Simulation summary

Q: What does B3LYP-D4/C-PCM give for the second transition state in the aqueous cleavage of the Sc-N bond of ScCl2(H2O)-NHSc(OH)2(H2O) (a cluster model of ScN) by HCl (3 further explicit waters, etchant at 1 mol/L, its parts already together, a path on which the metal first binds the new group; at this point: Sc-N breaks and H transfer)?
A: The internuclear distance of the scissile Sc–N bond to the leaving group is 2.547 Å and the absolute value of the imaginary frequency is 1167 cm^-1.